DFT results

## oxidation by H2O2(aq) combined with F⁻ of the germanium-silicon bond in the GeH2(OH)-SiH3 cluster used to model SiGe, 3 more explicit waters, c(etchant) = 1 mol/L, etchant preassembled, oxidation in multiple steps
r²SCAN-D4/SMD//B3LYP-D4 results
remark: this method missed its lab check
G_rel of the reactant complex (RC) at 25 °C, with the infinitely separated reactants set to zero: 7.3 kJ/mol
free energy of TS1 with respect to the isolated reactants at 25 °C (Si–O formation with 2 H transfers): 57.9 kJ/mol
G(intermediate) − G(separated reactants) with the bond still intact at 25 °C: 45.6 kJ/mol
Gibbs energy of the second transition state relative to the separated reactants (Ge-O forms, Ge-Si breaks and O-O breaks, 25 °C): 46.3 kJ/mol
ΔGPC relative to isolated reactants (T = 25 °C): -426.6 kJ/mol

## the aqueous cleavage of the Si-O bond of Si(OH)F2-OSiH3 (a cluster model of SiO2) by water, 1 further explicit water, in pure water, associative path
LC-ωPBE-D3(BJ)/SMD//B3LYP-D4 results
remark: this method missed its lab check
G_rel of the reactant complex (RC) at 25 °C, with the infinitely separated reactants set to zero: 10.3 kJ/mol
Gibbs free energy of the first transition state (Si-O bond formation) relative to the separated reactants at 25 °C: 31.2 kJ/mol
Gibbs energy change from the separated reactants to the first intermediate (adduct) at 25 °C: 27.9 kJ/mol
TS2 free energy referenced to the free reactants (H-transfer step, T = 25 °C): 65.5 kJ/mol
G(INT2, adduct) − G(separated reactants) at 25 °C: 55.7 kJ/mol
Gibbs free energy of the third intermediate (adduct) relative to the separated reactants at 25 °C: 42.1 kJ/mol

## aqueous cleavage of the Si-Si bond of SiH2-Si on an edge of a ten-atom silicon cage capped with H, as on a (100) face (a cluster model of silicon), by water (helped by H3PO4), 3 additional explicit water molecules, 1 M etchant, direct pathway without adduct formation
r²SCAN-D4/SMD//B3LYP-D4 results
remark: this method missed its lab check
G_rel of the reactant complex (RC) at 25 °C, with the infinitely separated reactants set to zero: 36.6 kJ/mol
G(TS1) − G(separated reactants), Si-O forms, Si-Si breaks, 2 H transfers, 25 °C: 125.7 kJ/mol
G_rel of the intermediate after bond scission and attachment of a new group to the center (25 °C, reference: separated reactants): 106.1 kJ/mol
ΔG(separated reactants → TS2) at 25 °C with 2 H transfers in TS2: 109.1 kJ/mol
ΔGPC relative to isolated reactants (T = 25 °C): -12.6 kJ/mol

## cleavage of the Si–C bond in Si(OH)3-CH3, a molecular model of low-k organosilicate glass, by aqueous HF, 6 extra explicit H2O, [etchant] = 1 M, associative pathway
ωB97M-V/SMD//B3LYP-D4 results
remark: this method missed its lab check
G_rel of the reactant complex (RC) at 25 °C, with the infinitely separated reactants set to zero: 19.4 kJ/mol
G(TS1) − G(separated reactants) for Si–F bond formation with H transfer at 25 °C: 67.4 kJ/mol
relative Gibbs energy of the intermediate adduct (25 °C, separated reactants taken as zero): 31.3 kJ/mol
ΔG(TS2) vs. separated reactants (Si–C scission, 3 H transfers, 25 °C): 164.5 kJ/mol
ΔGPC relative to isolated reactants (T = 25 °C): -88.1 kJ/mol